Calculated properties

Formula & Symmetry & Case & Theory & Result \\
\hline
NaHS & P21/m & - & TPSS & volume 17 Å³/atom \\
InGa4P2Bi3 & R3m, #160 & - & PET-MAD-S 1.6 (machine-learned potential) & volume 28 Å³/atom \\
HfGe2SiO8 & I-4m2, #119 & - & PBEsol & calculated band gap 1.8 eV \\
Al2Ag4TiHf & P-6m2, #187 & at the lattice parameters of HfTiPd4Al2 & PBEsol & density of states within about 0.2 eV of the Fermi level 0.506 states/eV per atom \\